Simulation summary

PBE gives the O_i× defect in monoclinic AlTaN2O (space group Cc, monoclinic) (pure-element reservoirs, 40-atom supercell) a ΔEf of -0.21 eV.